DFT results

We ran hybrid DFT (HSE06) on a V_O–2H complex near the GeO2/Ge(001) interface (distance from interface 1 into the amorphous GeO2: 0.4 Å) (remark: one site in one model; not checked against measurements) and found that its binding energy (positive if bound) relative to 2 separate atoms of interstitial H 5.0 Å into the amorphous GeO2 (Fermi level at the VBM of Ge) is 0.65 eV, its binding energy (positive if bound) relative to 2 separate atoms of interstitial H 5.0 Å into the amorphous GeO2 (Fermi level at mid-gap of Ge) is 1.31 eV and its binding energy (positive if bound) relative to 2 separate atoms of interstitial H 5.0 Å into the amorphous GeO2 (Fermi level at the CBM of Ge) is 0.96 eV.